Computed values

Crystal, System, Method, Remark, net Mo deposition per ALD cycle at 100 °C [atoms/nm²]
Mo deposition on a Mo(110) substrate by thermal ALD with sequential exposures to Mo(η6-ethylbenzene)2 and CH3CH(CH3)OH, "doses: 10 Pa for 2 s then 100 Pa for 10 s, with 5 s purges, PhEt: ethylbenzene", a mean-field microkinetic model on optB88-vdW//rev-vdW-DF2 (worse than guessing on published processes), "this model missed its lab check; the model has no sink for the precursor's carbon, so any that stays limits growth; no growth of Mo, with solid MoC favoured; that may be false, as this functional puts deposition too far uphill", 0.00